r2SCAN predicts that an In atom (bonded to 6 O; to 5 O without the defect; 3.12 Å from the defect) at interstitial H (charge -1; as a hydroxyl; nearest metals Zn at 2.2 Å, Ga at 2.2 Å, Ga at 2.6 Å, Zn at 2.8 Å and In at 3.1 Å) in InGaZnO4 with an amorphous structure (remark: not checked against measurements; a learned potential made the glass; metals trap two of the electrons, and in HSE06 such forms are almost never as stable as charge +1; includes a lasting rearrangement of the glass; without the cell's charged background, about 0.2 eV higher per unit of positive charge; with the core hole its sign may differ) has an initial-state In 1s core-level shift (CLS) from the mean In binding energy in the defect-free film of 0.34 eV and an initial-state ΔBE(In 1s) vs. the same atom without the defect of -0.04 eV.